- BaCaCdSe3 (Cmcm): PBEsol effective mass of electrons 0.21 m₀
- KNa3TiS4 (P-43m): PBEsol single-crystal elastic constant C44 1.17 GPa, Poisson's ratio (Voigt–Reuss–Hill average) 0.388
- Cu3Au-type Pt₃In, uniaxial strain ε = +3.6% along [001]: PBEsol (remark: without LO-TO splitting) highest optical phonon frequency at Γ 185 cm^-1
- Cd2HgZnTe4 (P3m1), +6.75% shear strain between [0001] and [11-20]: PET-OMAD-S (machine-learned potential) strain energy per atom 5.820 meV atom⁻¹, shear stress σs 0.841 GPa
- AlB4P4Sb (Imm2): PBEsol polycrystalline transverse sound velocity 5.090 km/s, Debye temperature from elastic constants 689.3 K
- Rb₃AuI₄ (Cmmm): r2SCAN density 4.004 g/cc, average nearest-neighbor distance ⟨dNN⟩ 3.148 Å, a-axis lattice constant 10.84 Å, b 13.73 Å, c 5.354 Å, mean Au-site bond distance (CN = 6) 3.585 Å
- Mg₂C (Fm3̄m), (001)-plane biaxial strain: -1.5%: vdW-DF-cx (remark: without LO-TO splitting) highest optical phonon frequency at Γ 420 cm^-1
- ScHfO (P4/nmm): PBEsol mean density of states in a window of roughly ±0.2 eV centred on EF 0.536 states/eV per atom, Voigt–Reuss–Hill shear modulus 82.16 GPa, Hill Young's modulus EH 208.2 GPa, single-crystal elastic constant C11 269.9 GPa, single-crystal elastic constant C12 77.97 GPa, single-crystal elastic constant C13 114.2 GPa
- BeMgCd₂Te₄ (P4̄2m): SevenNet-l3i5 (machine-learned potential) bulk modulus B0 39 GPa
- Cu₂Ag₃ (Immm): SevenNet-l3i5 (machine-learned potential) (remark: without LO-TO splitting) highest optical phonon frequency at Γ 175 cm^-1
- NaAg4I5 (I4/mmm): GFN1-xTB (tight binding) single-crystal elastic constant C13 32.51 GPa, single-crystal elastic constant C33 90.75 GPa, single-crystal elastic constant C44 11.39 GPa, Poisson's ratio (Voigt–Reuss–Hill average) 0.353, longitudinal wave velocity of the polycrystalline aggregate 3.418 km/s, polycrystalline transverse sound velocity 1.628 km/s
- Ti₂Ge₅C₇ (R3m): PBEsol εs 16.4